At the transition-state theory on optB88-vdW//r2SCAN+rVV10 level, MoCl5 adsorbed on a full inhibitor layer of C6H6 (bound by C6H6 → C6H5* + ½ H2; 2.7 per nm²), less one molecule per cell, on bare W(110) slab (1.48 nm² cell) (remark: not checked against measurements; with estimated vibrations) shows an Arrhenius E_des for intact molecular desorption at 400 °C of 5.26 eV, a lg(k_des/s⁻¹), molecular desorption, T = 250 °C of -32.0, a lg(k_des/s⁻¹), molecular desorption, T = 400 °C of -20.7 and a lg(k_des/s⁻¹), molecular desorption, T = 550 °C of -13.6.

At the transition-state theory on optB88-vdW//r2SCAN+rVV10 level, MoCl5 adsorbed on a full inhibitor layer of acetylacetone (enol) (bound by Hacac + OH* → C5H7O2* + H2O; 2.8 per nm²), less one molecule per cell, on OH-covered wurtzite CoO(0001) (5.7 bridging OH/nm²) as a model for the native oxide on Co (1.40 nm² cell) (remark: not checked against measurements; a surface atom is drawn up, over an unknown barrier; its electronic state is in doubt; this method nearly closes the oxide's gap; with estimated vibrations) shows an Arrhenius E_des for intact molecular desorption at 400 °C of 4.29 eV, a lg(k_des/s⁻¹), molecular desorption, T = 250 °C of -23.7, a lg(k_des/s⁻¹), molecular desorption, T = 400 °C of -14.4 and a lg(k_des/s⁻¹), molecular desorption, T = 550 °C of -8.6.

According to transition-state theory on r2SCAN+rVV10, MoF6 adsorbed on a full inhibitor layer of bis(dimethylamino)dimethylsilane (bound by SiMe2(NMe2)2 + H* → SiC4H12N* + C2H7N; 1.8 per nm²), less one molecule per cell, on amorphous Al2O3 with 7.2 OH per nm² (1.11 nm² cell) (remark: not checked against measurements; one patch of a glass that a learned potential made; the slab has a lower form; with estimated vibrations) has an Arrhenius E_des for intact molecular desorption at 400 °C of 1.21 eV, a log10 of the frequency factor for molecular desorption in s⁻¹ at 400 °C of 18.0, a lg(k_des/s⁻¹), molecular desorption, T = 250 °C of 6.3, a lg(k_des/s⁻¹), molecular desorption, T = 400 °C of 8.9 and a lg(k_des/s⁻¹), molecular desorption, T = 550 °C of 10.6.

According to transition-state theory on r2SCAN+rVV10, 3-hexyne adsorbed on β-Si3N4(0001) with 6.0 OH and 6.0 NH per nm² (1.50 nm² cell) (remark: not checked against measurements; the slab has a lower form) has an Arrhenius E_des for intact molecular desorption at 250 °C of 0.54 eV, a log10 of the frequency factor for molecular desorption in s⁻¹ at 250 °C of 16.9, a lg(k_des/s⁻¹), molecular desorption, T = 150 °C of 10.4, a lg(k_des/s⁻¹), molecular desorption, T = 250 °C of 11.7, a lg(k_des/s⁻¹), molecular desorption, T = 350 °C of 12.5 and a lg(k_des/s⁻¹), molecular desorption, T = 450 °C of 13.1.

At the transition-state theory on r2SCAN+rVV10 level, Mo(C6H6)2 adsorbed on bare Co(0001) slab (0.84 nm² cell) (remark: a structure isn't fully relaxed; crowded by its periodic images; the adsorbed molecule has a nearly broken bond) shows an Arrhenius E_des for intact molecular desorption at 250 °C of 2.10 eV, a log10 of the frequency factor for molecular desorption in s⁻¹ at 250 °C of 16.9, a lg(k_des/s⁻¹), molecular desorption, T = 150 °C of -8.2, a lg(k_des/s⁻¹), molecular desorption, T = 250 °C of -3.4, a lg(k_des/s⁻¹), molecular desorption, T = 350 °C of -0.1 and a lg(k_des/s⁻¹), molecular desorption, T = 450 °C of 2.2.

At the transition-state theory on optB88-vdW//r2SCAN+rVV10 level, tetrakis(dimethylamido)hafnium adsorbed on a full inhibitor layer of N,N-dimethylaniline (bound by PhNMe2 → C8H10N* + ½ H2; 1.9 per nm²), less one molecule per cell, on bare Ru(0001) slab (1.57 nm² cell) (remark: not checked against measurements; with estimated vibrations) shows an Arrhenius E_des for intact molecular desorption at 250 °C of 2.08 eV, a lg(k_des/s⁻¹), molecular desorption, T = 150 °C of -1.2, a lg(k_des/s⁻¹), molecular desorption, T = 250 °C of 3.5 and a lg(k_des/s⁻¹), molecular desorption, T = 350 °C of 6.7.

According to transition-state theory on r2SCAN+rVV10, RuO4 adsorbed on a full inhibitor layer of (dimethylamino)dimethyl(octyl)silane (bound by SiMe2(nOct)(NMe2) + H* → SiC10H23* + C2H7N; 0.7 per nm²) on SiOCH, modeled as methylated amorphous SiO₂ with 2.8 Si-CH₃ and 1.4 OH per nm² (1.45 nm² cell) (remark: not checked against measurements; one patch of a glass that a learned potential made; the slab may have a lower form; with estimated vibrations) has an Arrhenius E_des for intact molecular desorption at 250 °C of 0.33 eV, a log10 of the frequency factor for molecular desorption in s⁻¹ at 250 °C of 15.4, a lg(k_des/s⁻¹), molecular desorption, T = 150 °C of 11.5, a lg(k_des/s⁻¹), molecular desorption, T = 250 °C of 12.3 and a lg(k_des/s⁻¹), molecular desorption, T = 350 °C of 12.7.

According to transition-state theory on rev-vdW-DF2//r2SCAN+rVV10, MoO2Cl2 adsorbed on a full inhibitor layer of diethyl sulfide (bound by Et2S → C2H5S* + C2H5*; 2.6 per nm²), less one molecule per cell, on bare Mo(110) slab (1.54 nm² cell) (remark: not checked against measurements; the reference layer relaxed to a lower form; with estimated vibrations) has an Arrhenius E_des for intact molecular desorption at 400 °C of 3.95 eV, a lg(k_des/s⁻¹), molecular desorption, T = 250 °C of -19.9, a lg(k_des/s⁻¹), molecular desorption, T = 400 °C of -11.4 and a lg(k_des/s⁻¹), molecular desorption, T = 550 °C of -6.0.